At the AM05 level, a P-for-C substitution (P_C) (site 6 of 8) in monoclinic TiSi₇C₈ (space group Cm) (1 in 16) (remark: doubtful: the moment doesn't fit the electron count, so bands are partly filled on this k-mesh) shows a total magnetization of the cell of 0.834 μB and a largest on-site spin moment of 0.314 μB.

According to mTASK, a Zn-for-Ga substitution (Zn_Ga) in tetragonal Ag₂GaAlO₄ (space group I4̄) (1 in 4) has a total magnetization of the cell of 1.002 μB and a largest on-site spin moment of 0.099 μB.

At the RS-DDH level, a neutral Rb interstitial in RbHS (space group R3m) (36-atom cell) (remark: doubtful) shows a total magnetization of the cell of 1 μB.

According to r²SCAN, a neutral H interstitial in BaPbF6 (space group R-3m) (24-atom cell) has a total magnetization of the cell of 1 μB and a largest on-site spin moment of 0.201 μB.

At the vdW-DF-cx level, an In-for-Mo substitution (In_Mo) (site 1 of 2) in trigonal Mo₂VSnS₈ (space group P3m1) (1 in 6) (remark: doubtful) shows a total magnetization of the cell of 2.247 μB.

According to r²SCAN, Ge substituting for B in Ca3BSbO3 (space group P63/mmc) (1 in 6) has a total magnetization of the cell of 1 μB and a largest on-site spin moment of 0.104 μB.

According to r²SCAN, a Pd-for-Mg substitution (Pd_Mg) in wurtzite MgTe (1 in 36) has a total magnetization of the cell of 2 μB and a largest on-site spin moment of 0.776 μB.

At the MGGAC level, a Sb-for-S substitution (Sb_S) (site 3 of 7) in triclinic P₂S₇ (space group P1̄) (1 in 28) shows a total magnetization of the cell of 1 μB and a largest on-site spin moment of 0.366 μB.

According to r²SCAN, Fe substituting for Hf in cotunnite HfO2 (space group Pnma) (1 in 8) has a total magnetization of the cell of 4 μB and a largest on-site spin moment of 3.039 μB.

At the r2SCAN+rVV10 level, a Mn-for-vanadium substitution (Mn_V) in tetragonal VN (space group I4₁md) (1 in 18) shows a total magnetization of the cell of 2.004 μB and a largest on-site spin moment of 2.300 μB.

According to r2SCAN+rVV10, Sc substituting for Ni in Ni2SiO4 (space group Fd-3m) (1 in 16) has a total magnetization of the cell of 29 μB and a largest on-site spin moment of 1.672 μB.

According to r²SCAN, Hf substituting for Ga in zinc-blende GaP (space group F-43m) (1 in 16) (remark: doubtful: the moment doesn't fit the electron count, so bands are partly filled on this k-mesh) has a total magnetization of the cell of 0.852 μB and a largest on-site spin moment of 0.278 μB.

At the r2SCAN+rVV10 level, Ba substituting for Rb (site 3 of 3) in Rb3KZn2Ge2 (space group Pm) (1 in 12) (remark: doubtful) shows a total magnetization of the cell of 0.000 μB and a largest on-site spin moment of 0.000 μB.

According to GGA-PBEsol, a neutral Sc vacancy (V_Sc) in thiospinel Sc₂MnS₄ (28-atom cell) (remark: not the ground state) has a total magnetization of the cell of 17 μB and a largest on-site spin moment of 3.885 μB.

According to r²SCAN, a N-for-O substitution (N_O) in monoclinic Cs₂UO₂Cl₄ (space group C2/m) (12.5% N) has a total magnetization of the cell of 1 μB.

At the PBEsol+SOC level, Ti substituting for Sn in SnSb2Te4 (space group R-3m) (1 in 4) (remark: doubtful: the moment doesn't fit the electron count, so bands are partly filled on this k-mesh) shows a total magnetization of the cell of 1.624 μB, a largest on-site spin moment of 1.076 μB and a magnitude of the largest atomic orbital magnetic moment of 0.150 μB.

At the r2SCAN+rVV10 level, a Pt-for-Cr substitution (Pt_Cr) in rhombohedral CrGa₂AlO₆ (space group R3) (1 in 4) shows a total magnetization of the cell of 10 μB and a largest on-site spin moment of 2.563 μB.

According to TM, Pb substituting for Sc in ScGeTaO6 (space group P42nm) (1 in 4) (remark: doubtful) has a total magnetization of the cell of 0.498 μB and a largest on-site spin moment of 0.154 μB.

According to GGA-PBEsol, a neutral Cs vacancy in Cs2ThCl6 (space group P-3m1) (27-atom cell) (remark: doubtful: the moment doesn't fit the electron count, so bands are partly filled on this k-mesh) has a total magnetization of the cell of 0.869 μB and a largest on-site spin moment of 0.053 μB.

At the rVV10 level, a neutral Nb vacancy (V_Nb) in tetragonal NbOBr₃ (space group P4̄2₁m) (40-atom cell) shows a total magnetization of the cell of 1 μB and a largest on-site spin moment of 0.374 μB.

At the WC level, the neutral Li interstitial (Liᵢ) in monazite-type CaSeO₄ (space group P2₁/c) (24-atom cell) shows a total magnetization of the cell of 1 μB and a largest on-site spin moment of 0.318 μB.

According to r²SCAN, neutral interstitial La (Laᵢ) in monoclinic CaLa₂RuO₆ (space group P2₁/c) (40-atom cell) has a total magnetization of the cell of 5 μB and a largest on-site spin moment of 1.256 μB.

At the MS0 level, a neutral Al vacancy in Ba3AlN3 (space group P63/m) (42-atom cell) shows a total magnetization of the cell of 3.002 μB and a largest on-site spin moment of 0.545 μB.

At the GGA-PBEsol level, neutral interstitial Se (Seᵢ) in monoclinic K₂SnZrSe₄ (space group P2/m) (32-atom cell) shows a total magnetization of the cell of 0.006 μB and a largest on-site spin moment of 0.001 μB.

According to TASK, Te substituting for Br in RbBrF2 (space group P63/mmc) (1 in 8) has a total magnetization of the cell of 1 μB and a largest on-site spin moment of 0.490 μB.

At the r2SCAN+rVV10 level, a B-for-Ge substitution (B_Ge) (site 2 of 3) in trigonal Ge₃Zr₂TiO₉ (space group P3) (1 in 9) shows a total magnetization of the cell of 1 μB and a largest on-site spin moment of 0.224 μB.

According to GGA-PBEsol, a neutral As vacancy (V_As) in hexagonal SrAuAs (space group P6₃/mmc) (24-atom cell) (remark: doubtful: the moment doesn't fit the electron count, so bands are partly filled on this k-mesh) has a total magnetization of the cell of 0.663 μB and a largest on-site spin moment of 0.029 μB.

According to r²SCAN, a neutral S-on-B antisite in SrYBS4 (space group P21/m) (28-atom cell) has a total magnetization of the cell of 1 μB and a largest on-site spin moment of 0.210 μB.

At the PBEsol+SOC level, a Lu-for-Pt substitution (Lu_Pt) in LT-TiPtGe (1 in 8) shows a total magnetization of the cell of 2.982 μB, a largest on-site spin moment of 1.071 μB and a magnitude of the largest atomic orbital magnetic moment of 0.017 μB.

At the HSE level, Y substituting for Ra in RaAl2Te4 (space group I422) (1 in 4) (remark: doubtful) shows a total magnetization of the cell of 0.500 μB and a largest on-site spin moment of 0.165 μB.

At the GGA-PBEsol level, an As-for-S substitution (As_S) (next to 2 S) in monoclinic NaTlS₃ (space group Cm) (1 in 18) shows a total magnetization of the cell of 1 μB and a largest on-site spin moment of 0.214 μB.

According to r²SCAN, Br substituting for Cl in Rb2AgCrCl6 (space group R-3) (1 in 18) has a total magnetization of the cell of 9 μB and a largest on-site spin moment of 2.860 μB.